First-principles data

Crystal & Case & Method & Remark & Core-level Ni 2p3/2 binding energy (from the vacuum level of the adsorbate-free surface, calibrated to one measured line) [eV] \\
\hline
α-cristobalite SiO₂(101) surface with 2.4 OSi(CH3)3 and 2.4 OH groups per nm² & Ni atom (in C10H10Ni; bonded to 8 C) of reacted NiCp2 (turned into C11H13Ni (with CH3 from the slab, on Si)), surface concentration Γ = 0.61 nm⁻² & HSE06 ΔSCF on r²SCAN+rVV10 geometries & its lab check passed, but had no case like this; one of several forms of this termination; its calibration, in a metal, may not carry over; other products may be lower; less sure for a transition metal in a compound & 858.96 \\